DFT results

r²SCAN+rVV10 gives the Co2PtNi3Al6 (100) surface in P2/m (t_film = 18.3 Å) a DOS near EF (about ±0.2 eV) of 0.378 states/eV per atom, a DOS spin polarization near EF of 0.48 % and a maximum atom-resolved spin moment of 1.278 μ_B.
HSE06 hybrid DFT gives Sc2Pt4AlSi in Amm2 a DOS near EF (about ±0.2 eV) of 0.219 states/eV per atom.
v2-sregTM gives the CaLa4N4 (101) surface in I4/m (t_film = 8.9 Å) a DOS near EF (about ±0.2 eV) of 0.668 states/eV per atom.
r2SCAN meta-GGA predicts that the Ba2Ag2CoO2Se2 (100) surface in I4/mmm (t_film = 8.1 Å) (remark: doubtful: the cell isn't fully relaxed) has a DOS near EF (about ±0.2 eV) of 0.162 states/eV per atom, a DOS spin polarization near EF of -24.81 % and a maximum atom-resolved spin moment of 2.351 μ_B.
DFT (PBEsol) gives the (10-10) surface of GdPt2In in P63/mmc (7.9 Å film) a DOS near EF (about ±0.2 eV) of 0.665 states/eV per atom, a DOS spin polarization near EF of -21.43 % and a maximum atom-resolved spin moment of 6.963 μ_B.
HSE03 gives the (010) surface of Y6Sb5Se in C2/m (19.2 Å film) a DOS near EF (about ±0.2 eV) of 0.248 states/eV per atom.
DFT (PBEsol) predicts that the MoCr (110) surface in Pm-3m (t_film = 6.3 Å) has a DOS near EF (about ±0.2 eV) of 1.229 states/eV per atom.
BEEF-vdW gives the CoNi2Cu (11-20) surface in R-3m (t_film = 3.7 Å) a DOS near EF (about ±0.2 eV) of 1.320 states/eV per atom, a DOS spin polarization near EF of -75.60 % and a maximum atom-resolved spin moment of 1.931 μ_B.